formula  functional  remark  result
Cd2GeAs4(100) deposited on bismuth selenide (0001)  r2SCAN+rVV10  -  work of separation per unit area 0.299 J/m²; shortest nearest-neighbor distance across the interface 2.50 Å; dipole potential step across the interface 0.195 eV
CaZn2P2(0001) on a potassium iodide (100) substrate  r2SCAN+rVV10 with HSE06 band edges  -  valence band offset ΔEv (positive if lower in KI) 1.95 eV; conduction band offset ΔEc (positive if lower in KI) -1.27 eV
barium peroxide (001) deposited on lead iodide (0001)  r2SCAN+rVV10  -  work of separation per unit area 0.272 J/m²; shortest nearest-neighbor distance across the interface 3.42 Å; dipole potential step across the interface -0.110 eV
titanium(10-11) contact on lithium fluoride (100)  r2SCAN+rVV10 with HSE06 band edges  this method failed a lab check: a barrier's change between two metals on one substrate  electron barrier height 4.45 eV; hole barrier height 7.40 eV